First-principles data

Q: What does GGA-PBEsol give for Ti₂NbCoIr₂Al₆ (Amm2, No. 38)?
A: The electronic DOS in a window of about ±0.4 eV centered on the Fermi energy is 0.508 states/eV per atom, the polycrystalline shear modulus in the Voigt-Reuss-Hill approximation is 92.86 GPa, the modulus of elasticity (Hill average) is 234.5 GPa, the ω_max(Γ) of the simulation cell is 383.8 cm-1, the mixing energy relative to Ti₃CoIr₂Al₆ and Nb₃CoIr₂Al₆ in the Cmmm structure is -11.24 meV per atom and the Poisson's ratio (Hill) is 0.262.

Task: estimate the GGA-PBEsol result for tetragonal CoFe.
Answer: electronic DOS in a window of about ±0.4 eV centered on the Fermi energy 1.496 states/eV per atom, ω_max(Γ) of the simulation cell 265.2 cm-1 and largest local magnetic moment (spin contribution) 2.026 μ_B
In the lab, CoFe (Pm-3m) shows an ordered moment of 2.9 μB (for Fe).